Task: estimate the DFT (r2SCAN) result for MoMn4B5 (molybdenum manganese boride) [P-1].
Answer: maximum local moment m_max 2.55 μB, magnetization 1.24 T, magnitude of the spin polarisation P at the Fermi energy 28 % and E(lowest non-FM order) − E(FM) 46.4 meV per magnetic atom